Calculated properties

Mg4PdAg2Au (space group R-3m) | r2SCAN | DOS(EF) (with SOC) 0.25 per eV per atom
Sr3Y3ScS8 (space group R-3m) | r2SCAN | volume 25 Å^3/atom
Li4CrOsO6 (space group C2) | r2SCAN+U | Vzz(Cr) -0.33 ×10²¹ V/m² | Cr-site field-gradient asymmetry parameter 0.24 | unsigned quadrupole coupling constant (QCC) of Cr 1.20 MHz | highest Cr NQR frequency 0.608 MHz
Fr2SiS4 (space group C2/m) | r2SCAN+rVV10 shifted to the HSE06 gap | static refractive index n(0) 1.99 | electronic contribution to the dielectric constant 3.97 | refractive index at a wavelength of 589 nm 2.06 | static electronic birefringence 0.228 | Δn(589 nm) 0.268 | Abbe value 21
Li16Nb2ON8 (space group R-3) | r2SCAN | VB1–VB2 splitting 0.00 eV
C3H9NOSi (space group P2_1/c) | r2SCAN+rVV10 | nearest-neighbour H–C distance 1.09 Å | nearest-neighbour N–C distance 1.28 Å | nearest-neighbour N–O distance 1.43 Å | nearest-neighbour H–Si distance 1.48 Å
Rb2MnFeBr6 (space group C2/m) | r2SCAN+U+rVV10 | total magnetic moment per atom 0.1 μB/atom
Ta6Fe5Rh (space group Immm) | r2SCAN | Vzz(Rh) -0.88 ×10²¹ V/m² | Rh-site field-gradient asymmetry parameter 0.48
VNi6Ir2 (space group C2/m) | r2SCAN | magnetic moment at the V site -0.37 μ_B | magnetic moment at the Ir site 0.30 μ_B
Hf2ZrS6 (space group C2/m) | r2SCAN+rVV10 | Vzz(Hf) -1.32 ×10²¹ V/m² | Hf-site field-gradient asymmetry parameter 0.27 | unsigned quadrupole coupling constant (QCC) of Hf 107 MHz | highest Hf NQR frequency 22.8 MHz | Vzz(Zr) -0.65 ×10²¹ V/m² | Zr-site field-gradient asymmetry parameter 0.26
Sc2Mg3Hf2 (space group Cmmm) | r2SCAN | real part of the dielectric function at 633 nm -9.6 | imaginary part of the dielectric function at 633 nm 22
ZnNiMnF6 (space group P-31c) | r2SCAN+U | effective density of states for holes at T = 300 K 2.6e+20 per cm³ | splitting between the top valence band and the next same-spin band 0.00 eV | separation of the valence-band edges of the two spin channels 1.50 eV